Calculated properties

Crystal	Symmetry	Method	Result
CuAlGeTe4	I-4	r2SCAN+rVV10	bulk modulus B 39 GPa
CaCo2Ni3	Cmmm	r²SCAN	bulk modulus B 130 GPa
Zn2TiON2	Cmc21	AFQMC on the volume (with the RPA's size correction)	bulk modulus from auxiliary-field quantum Monte Carlo 111 GPa; volume from auxiliary-field quantum Monte Carlo 12.21 Å3/atom; ΔV/V (AFQMC − DFT) 0.8 %
Rb2LiFeF6	Fm-3m	r2SCAN+U	enthalpy of formation -2.98 eV/atom